Calculated properties

Calculations on the (C_O + Zr_Hf) complex in monoclinic HfO2 (space group P2_1/c) (charge +3, spin 1/2, on the O site with 3 Hf at a mean 2.08 Å, about C1 symmetry, nucleus: O with 1 C at 1.38 Å, 1 Hf at 2.19 Å and 1 Zr at 2.22 Å, 1.38 Å from the atom with the most spin) with DD-PBE0 on HSE06 geometries yield an isotropic part of the ¹⁷O hyperfine tensor of -11.0 MHz, a ¹⁷O anisotropic hfi parameter (A∥ − a)/2 of -18.7 MHz, a ¹⁷O quadrupole coupling constant of -7.34 MHz and a spin density integrated over the atom's Voronoi cell of 0.107 electrons.

Calculations on the (La_Zr + Si_Zr) complex in m-ZrO2 (charge 0, spin 1/2, about C1 symmetry, nucleus: O with 3 Zr at 2.03 to 2.14 Å, 2.66 Å from the atom with the most spin) with r2SCAN on HSE06 geometries (remark: a lower, rearranged state exists; in a test radical the isotropic part was over 25% off the all-electron value) yield an isotropic part of the ¹⁷O hyperfine tensor of -10.8 MHz and a ¹⁷O anisotropic hfi parameter (A∥ − a)/2 of -8.06 MHz.

Calculations on the (Ca_Ga + Li_i) complex in beta-Ga2O3 (space group C2/m) (charge +1, spin 1/2, on the Ga site with 6 O at a mean 2.00 Å, about C1 symmetry, nucleus: O with 2 Ga at 1.91 to 2.07 Å and 1 Ca at 2.31 Å, with the most spin) with DD-PBE0 on HSE06 geometries yield an isotropic part of the ¹⁷O hyperfine tensor of -57.4 MHz, a ¹⁷O anisotropic hfi parameter (A∥ − a)/2 of -128 MHz, a ¹⁷O quadrupole coupling constant of -14.4 MHz and a spin density integrated over the atom's Voronoi cell of 0.865 electrons.

Calculations on the (N_O + Si_Al) complex in theta-Al2O3 (charge +1, spin 1/2, on the Al site with 4 O at a mean 1.77 Å and the O site with 3 Al at a mean 1.79 Å, about C1 symmetry, nucleus: O with 3 Al at 1.76 to 1.86 Å, 2.89 Å from the atom with the most spin) with HSE yield an isotropic part of the ¹⁷O hyperfine tensor of -2.89 MHz, a ¹⁷O anisotropic hfi parameter (A∥ − a)/2 of -3.93 MHz, a ¹⁷O quadrupole coupling constant of 3.67 MHz, a nuclear quadrupole coupling asymmetry η of 0.35, a spin density integrated over the atom's Voronoi cell of 0.021 electrons and a l = 0 projected spin population in the atom's PAW sphere of 0.001 electrons.

Calculations on the (Ge_Y + Zr_Y) complex in cubic Y2O3 (space group Ia-3) (charge +1, spin 1/2, on the Y site with 6 O at a mean 2.28 Å and the Y site with 6 O at a mean 2.28 Å, about C1 symmetry, nucleus: O with 1 Ge at 1.85 Å and 3 Y at 2.34 to 2.52 Å, 1.85 Å from the atom with the most spin) with PBEsol on HSE06 geometries (remark: this charge is never the stable one) yield an isotropic part of the ¹⁷O hyperfine tensor of -49.2 MHz, a ¹⁷O anisotropic hfi parameter (A∥ − a)/2 of -12.4 MHz, a ¹⁷O quadrupole coupling constant of -5.00 MHz and a spin density integrated over the atom's Voronoi cell of 0.084 electrons.

Calculations on Tc_Ti in tetragonal TiSrO3 (space group I4/mcm) (charge +2, spin 1/2, about C1 symmetry, nucleus: O with 1 Tc at 1.87 Å, 1 Ti at 2.13 Å and 2 Sr at 2.73 to 2.75 Å, 1.87 Å from the atom with the most spin) with HSE (remark: some of the distortion may be the host's own) yield an isotropic part of the ¹⁷O hyperfine tensor of -6.56 MHz, a ¹⁷O anisotropic hfi parameter (A∥ − a)/2 of -16.9 MHz, a spin density integrated over the atom's Voronoi cell of 0.100 electrons, a l = 0 projected spin population in the atom's PAW sphere of 0.001 electrons and an integrated p spin density inside the atomic PAW sphere of 0.073 electrons.

With PBEsol on HSE06 geometries, we obtain for the (Si_Hf + V_O) complex in ordered Hf0.5Zr0.5O2 (space group Pc) (polar orthorhombic phase, Hf and Zr in alternate (001) planes, charge -1, spin 1/2, on the O site with 2 Hf and 1 Zr at a mean 2.11 Å, about C1 symmetry, nucleus: O with 1 Si at 1.73 Å, 1 Hf at 2.09 Å and 1 Zr at 2.28 Å, 1.73 Å from the atom with the most spin) an isotropic part of the ¹⁷O hyperfine tensor of -11.8 MHz, a ¹⁷O anisotropic hfi parameter (A∥ − a)/2 of -4.93 MHz and a spin density integrated over the atom's Voronoi cell of 0.035 electrons.

With r2SCAN on HSE06 geometries, we obtain for the (Hf_Si + O_i) complex in α-quartz SiO2 (space group P3_221) (charge +2, spin 1, about C1 symmetry, nucleus: O with 2 Si at 1.62 Å, 2.78 Å from the atom with the most spin) (remark: in a test radical the isotropic part was over 25% off the all-electron value) an isotropic part of the ¹⁷O hyperfine tensor of -4.65 MHz and a ¹⁷O anisotropic hfi parameter (A∥ − a)/2 of -2.05 MHz.

With PBEsol on HSE06 geometries, we obtain for the (F_O + F_O) complex in periclase (MgO) (charge +1, spin 1/2, about D2h symmetry, nucleus: O with 6 Mg at 2.02 to 2.14 Å, 2.02 Å from the atom with the most spin, mean of 4 alike) (remark: this charge is never the stable one) an isotropic part of the ¹⁷O hyperfine tensor of -27.3 MHz, a ¹⁷O anisotropic hfi parameter (A∥ − a)/2 of -0.46 MHz and a spin density integrated over the atom's Voronoi cell of 0.007 electrons.

With HSE, we obtain for Tc_Ge in tetragonal GeO2 (charge +1, spin 1, about C2h symmetry, nucleus: O with 2 Ge at 1.88 to 1.92 Å and 1 Tc at 1.94 Å, 1.94 Å from the atom with the most spin, mean of 2 alike) (remark: the ground state is unsure) an isotropic part of the ¹⁷O hyperfine tensor of -2.10 MHz, a ¹⁷O anisotropic hfi parameter (A∥ − a)/2 of -5.61 MHz, a ¹⁷O quadrupole coupling constant of 6.23 MHz, a nuclear quadrupole coupling asymmetry η of 0.32, a spin density integrated over the atom's Voronoi cell of 0.098 electrons and a l = 0 projected spin population in the atom's PAW sphere of 0.001 electrons.

With PBEsol on HSE06 geometries, we obtain for Rh_Zn in wurtzite ZnO (space group P6_3mc) (charge +2, spin 1/2, about Cs symmetry, nucleus: O with 3 Zn at 2.02 to 2.03 Å and 1 Rh at 2.05 Å, 2.05 Å from the atom with the most spin) an isotropic part of the ¹⁷O hyperfine tensor of -1.05 MHz, a ¹⁷O anisotropic hfi parameter (A∥ − a)/2 of -1.96 MHz, a ¹⁷O quadrupole coupling constant of -3.82 MHz and a spin density integrated over the atom's Voronoi cell of 0.006 electrons.